When extra H atom at an interstitial site near the amorphous Y2O3/amorphous SiO2 interface (host a-SiO2, depth from interface 1: 1.3 Å, bonded neighbors: 1 O at q = +1, 1 Si at q = -1) is calculated with TASK (remark: one site in one model; a metastable level in HSE06; the same calculation in HSE06 missed its lab check), the (+1/0) charge transition level above the a-Y2O3 VBM is 5.03 eV.